formula, symmetry, functional, result
V5Ge, Cmmm, r2SCAN, mean Bader basin volume (V) 12.4 Å³; mean Bader basin volume (Ge) 18.0 Å³
Ba2Mn3(SeO3)6, P21/c, r²SCAN+U, nearest neighbours (Se–O) 1.68 Å; nearest neighbours (Mn–O) 1.90 Å; nearest neighbours (Ba–O) 2.74 Å